Calculated properties

* Fe2PtPd (P4/mmm), -3% biaxial strain in the (100) plane, other dimensions held: r²SCAN average DOS within approximately ±0.2 eV of the Fermi level 0.526 states/eV per atom, ⟨v_F⟩ 4.926 10⁵ m/s, spin polarization around the Fermi energy -50.40 %, largest atomic spin magnetic moment 3.080 μB
* ordered VW0.5Mo0.5Te4 (P3m1, trigonal), biaxially strained by +1% in the (0001) plane: rev-vdW-DF2 lattice constant a 3.594 angstrom, cell parameter along the c axis 27.39 angstrom, crystal density 7.599 g/cc, avg. NN distance r_NN 2.724 angstrom, d_min(W–first shell) 2.745 angstrom, distance from W to its farthest first-shell neighbor 2.747 angstrom
* WMoS2Se2 (P-6m2): optB88-vdW c33 48.93 GPa, c44 13.09 GPa
* BiSbSe2Te (R3m, rhombohedral), ε_biax = +1.5% in the (0001) plane, all other strains zero: revPBE+D3 E(ε) − E(0) 3.928 meV/atom, mean in-plane normal stress in the tension-positive convention 1.473 GPa
* Zn4CdMgO6 (Cm, monoclinic): MACE-MPA-0+D3(BJ) (machine-learned potential) average volume per atom 12.8 Å3/atom
* BaCaTi2O6 (Pmm2): SevenNet-0 (machine-learned potential) average volume per atom 12.8 Å3/atom
* B1 AgCl, biaxially strained by -0.5% in the (001) plane: GFN1-xTB (tight binding) electron effective mass m* 0.73 m_e; vs experiment: unstrained AgCl (Fm-3m): electron mass 0.43 m_e
* InSbSTe2 (R3m): LDA (remark: without LO-TO splitting) top zone-centre optical mode 217 cm-1